Simulation summary

According to RPBE, B impurity at a Σ19 [1-10](331) symmetric tilt GB in fcc Cu (one solute atom per 1.11 nm²) (remark: the same calculation in r2SCAN missed its lab check) has a minimum segregation energy over all sites, relative to an interstitial site in bulk Cu (negative if bound) of -1.29 eV.